* α-Al2O3 [R-3c], Hf on Al's site next to interstitial O, charge 0, spin 1/2, about C1 symmetry, nucleus: O with 3 Al at 1.84 to 1.98 Å and 1 O at 1.88 Å, with the most spin: DFT-HSE06 (remark: this charge is never the stable one) atomic p spin population ρ_p (PAW sphere) 0.465 electrons
* m-hafnium(IV) oxide, (Sr_Hf + V_O) complex, charge -1, spin 1/2, on the O site with 3 Hf at a mean 2.08 Å, about C1 symmetry, nucleus: O with 4 Hf at 2.17 to 2.28 Å, 2.18 Å from the atom with the most spin: DFT-HSE06 atomic p spin population ρ_p (PAW sphere) 0.022 electrons
* hexagonal lanthanum sesquioxide, (Ge_La + Y_La) complex, charge 0, spin 1/2, about Cs symmetry, nucleus: O with 1 Ge at 1.93 Å and 3 La at 2.51 to 2.53 Å, 1.93 Å from the atom with the most spin, mean of 2 alike: DFT-HSE06 (remark: this charge is never the stable one) atomic p spin population ρ_p (PAW sphere) 0.100 electrons
* wurtzite AlN [P63mc], Zn on Al's site next to interstitial H, charge +1, spin 1/2, about Cs symmetry, nucleus: N with 3 Al at 1.86 to 1.90 Å and 1 Zn at 1.89 Å, 3.35 Å from the atom with the most spin, mean of 2 alike: DFT-HSE06 atomic p spin population ρ_p (PAW sphere) 0.080 electrons
* monoclinic ZrO2 [P21/c], Ir on Zr's site, charge 0, spin 1/2, about C1 symmetry, nucleus: O with 1 Ir at 1.94 Å and 2 Zr at 2.07 to 2.19 Å, 1.94 Å from the atom with the most spin: DFT-HSE06 atomic p spin population ρ_p (PAW sphere) 0.063 electrons